Calculated properties

According to r²SCAN ΔSCF on r²SCAN+rVV10 geometries, a Cl atom (bonded to Si of the surface; accepting an H bond from N) of reacted SiH2Cl2 (split into ClH4NSi (with NH2 from the slab, with no bond to the surface) and Cl (on Si)) on (2×1)-reconstructed Si(100) surface with one Si–NH2 and one Si–H per dimer, all Si–NH2 on the same side of the row (adsorbed at an areal density of 0.85/nm²) (remark: not checked against measurements; other products may be lower) has a core-level Cl 2p3/2 binding-energy shift (relative to Cl bonded to Si in gaseous SiH2Cl2) of -3.03 eV, an initial-state part of the Cl 2p3/2 shift (relative to Cl bonded to Si in gaseous SiH2Cl2) of -0.74 eV and a final-state (screening) part of the Cl 2p3/2 shift (relative to Cl bonded to Si in gaseous SiH2Cl2) of -2.29 eV.
At the PBEsol ΔSCF on r²SCAN+rVV10 geometries level, a Cl atom (bonded to Ta; accepting 2 H bonds from O; one of 5 alike) of intact adsorbed TaCl5 on hydroxylated α-Al2O3(0001) (15.3 bridging OH/nm²) (adsorbed at an areal density of 0.73/nm²) (remark: not checked against measurements; a bond of the surface opens) shows a core-level Cl 2p3/2 binding-energy shift (relative to Cl bonded to Ta in gaseous TaCl5, 2.32 Å from its heavy neighbour) of -2.31 eV.
At the RPBE ΔSCF on r²SCAN+rVV10 geometries level, a Cl atom (bonded to Ir of the surface) of reacted Cl2 (split into 2 × Cl (on Ir)) on p(2×2)-O/Ir(111) (0.25 ML, fcc hollow) (adsorbed at an areal density of 0.98/nm²) (remark: not checked against measurements; other products may be lower) shows a core-level Cl 2p3/2 binding-energy shift (relative to Cl bonded to Cl in gaseous Cl2, after adding the adsorbate-free surface's work function) of -5.39 eV.
At the RPBE ΔSCF on r²SCAN+rVV10 geometries level, a Cl atom (bonded to 3 Mo of the surface) of the adsorbed product of the step MoCl5 → MoCl4* + Cl* on bare Mo(110) (coverage 0.89 per nm²) (remark: not checked against measurements; the product may have lower forms) shows a core-level Cl 2p3/2 binding-energy shift (relative to Cl bonded to H in gaseous HCl, after adding the adsorbate-free surface's work function) of -3.58 eV.